Calculated properties

[PET-OMat-S (machine-learned potential)] HfMoN2 in Pmmn (remark: without LO-TO splitting): highest phonon wavenumber at q = 0 (without LO–TO splitting) = 581 1/cm
[r²SCAN] SnB2TiS6 in R-3, (0001) biaxial strain, ε = +0.5% (remark: without LO-TO splitting): highest phonon wavenumber at q = 0 (without LO–TO splitting) = 807 1/cm
[PET-OMat-S (machine-learned potential)] ordered KTaSe0.5S1.5 in P3m1 (remark: without LO-TO splitting): highest phonon wavenumber at q = 0 (without LO–TO splitting) = 375 1/cm
[PET-OMAD-S (machine-learned potential)] ordered Mg0.25Hg0.75S in P-43m (remark: without LO-TO splitting): highest phonon wavenumber at q = 0 (without LO–TO splitting) = 327 1/cm
[PBEsol] Ni3C in R-3c, +2.4% biaxial strain in the (0001) plane (remark: without LO-TO splitting): highest phonon wavenumber at q = 0 (without LO–TO splitting) = 696 1/cm
[EAM (force field)] CoNi3Pd2 in P2/m (remark: without LO-TO splitting): highest phonon wavenumber at q = 0 (without LO–TO splitting) = 277 1/cm
[PBEsol] ZnMg5O6 in R32 (remark: without LO-TO splitting): highest phonon wavenumber at q = 0 (without LO–TO splitting) = 548 1/cm
[PBEsol] Mg4LaCa in Immm (remark: without LO-TO splitting): highest phonon wavenumber at q = 0 (without LO–TO splitting) = 236 1/cm
[HSE06] Ta4ScHf in F-43m (remark: without LO-TO splitting): highest phonon wavenumber at q = 0 (without LO–TO splitting) = 204 1/cm
[r²SCAN] Nb in Fddd, +1.5% biaxial strain in the (010) plane (remark: without LO-TO splitting): highest phonon wavenumber at q = 0 (without LO–TO splitting) = 217 1/cm
[PBEsol] CdCu2SiS2Se2 in Fmm2, at 0.5 GPa (remark: without LO-TO splitting): highest phonon wavenumber at q = 0 (without LO–TO splitting) = 461 1/cm
[r²SCAN] Sr4SbPBr2 in I-4m2, at 2 GPa (remark: without LO-TO splitting): highest phonon wavenumber at q = 0 (without LO–TO splitting) = 264 1/cm
[PET-OMAD-S+D3(BJ) (machine-learned potential)] Al4SbN3 in P21 (remark: without LO-TO splitting): highest phonon wavenumber at q = 0 (without LO–TO splitting) = 917 1/cm
[r²SCAN] SrCa2Se3 in P-3m1 (remark: without LO-TO splitting): highest phonon wavenumber at q = 0 (without LO–TO splitting) = 253 1/cm
[EAM (force field)] AlPt2Ti in Fm-3m (remark: without LO-TO splitting): highest phonon wavenumber at q = 0 (without LO–TO splitting) = 225 1/cm
[PBEsol] Zn2BeCdS4 in P3m1, strained +6.75% in shear between [1-100] and [0001] (remark: without LO-TO splitting): highest phonon wavenumber at q = 0 (without LO–TO splitting) = 583 1/cm